Computed values

| crystal | space group | theory | result |
|---|---|---|---|
| HgWO4 | C2/c | a calculation of effective masses (r2SCAN on HSE06's structure, without spin-orbit coupling) | effective hole mass mh* along the direction of smallest mass 0.77 m_0; mh* along the heaviest direction 2.61 m_0; splitting between the top two valence bands at the VBM 0.17 eV; minimum CB to CB+1 separation ΔE_min around the CBM 0.10 eV; smallest energy separation to the next band among states near the valence band maximum 0.00 eV |
| Cs2RbInF6 | Fm-3m | HSE06 | calculated minimum direct band gap 7.91 eV |